The (110) surface of Cs2KIrH6 [Fm-3m] (9.3 Å film) was studied in DFT (LDA) (remark: doubtful: it includes the strain energy of another functional's geometry), where its surface energy equals 0.4 J/m2.

a (100)-oriented tetragonal Rb2CrCl4 surface [I4/mmm, no. 139] (9.9 Å thick film) was studied in TM, where its net moment equals 0.6 μB/atom.